DFT results

1. CuGaAl (#129): r2SCAN fraction of incident solar radiation absorbed by a flat surface 33 %, localised surface plasmon Q factor (−ε1/ε2) for 633 nm light 0.00, reflectance (633 nm) 58 %
2. α-lead tin tetrafluoride (#129): r2SCAN, of the electrons alone, at long wavelengths optical birefringence 0.088, refractive index (RI) 1.922
3. CsLuCdTe3 (#63): HSE06 calculated band-gap energy 2.25 eV
4. SrAl2As2 (#166): r2SCAN+rVV10, averaged at 300 K average hole effective mass 0.20 m_0
5. La6UO12 (R-3): Boltzmann equation in r2SCAN average lattice thermal conductivity at 300 K from the Boltzmann transport equation with r2SCAN 4.42 W/m-K, highest-to-lowest directional ratio of lattice thermal conductivity κl at 300 K obtained by solving the BTE with r2SCAN force constants 1.21, lattice thermal conductivity along the least conductive direction at 300 K (BTE, r2SCAN) 4.13 W/m-K
6. Janus SnSeS: r2SCAN+rVV10 ρ_calc 5.15 g/cm^3, ΔE vs. competing phases 14 meV atom⁻¹, cohesion energy 3.55 eV atom⁻¹
7. BaPbF4 (#166): HSE06 calculated band-gap energy 6.07 eV
8. LiNO3·H2O (#44): vdW-DF3-opt2 net magnetization 0.00 μ_B/atom
9. Cs3SbO4 (#62): r2SCAN+rVV10 net magnetization 0.00 μ_B/atom
10. anti-Ruddlesden–Popper Ba4As2O (#139): HSE06 calculated band-gap energy 1.24 eV
11. Li8GeO6 (#185): r2SCAN (remark: without LO-TO splitting) highest phonon wavenumber at q = 0 (without LO–TO splitting) 783 1/cm
12. chalcostibite copper antimony disulphide: r2SCAN+D4 minimum splitting between the top two valence bands near the VBM 0.00 eV, mh* along the lightest direction 2.01 m_0, effective hole mass mh* along the direction of largest mass 3.41 m_0, splitting between the top two valence bands at the VBM 0.13 eV, in-plane electron mass anisotropy m*_max/m*_min 1.3, electron effective mass along the lightest in-plane direction 0.41 m_0
13. dilead trioxide (#148): r2SCAN calculated Kane energy parameter of the lowest vertical band-to-band transition 1.42 eV, calculated optical absorption edge minus bandgap 0.36 eV
14. PrOs2Si2 (#139): r2SCAN formation energy per atom -0.75 eV atom⁻¹
15. bismuth thiobromide (#59): derived from a calculation of effective masses (r2SCAN on HSE06+D3's structure, without spin-orbit coupling) r²SCAN mean in-plane hole mass 0.73 m_0
16. GaTeCl (#58): r2SCAN, of the electrons alone optical birefringence 0.527, refractive index (RI) 2.346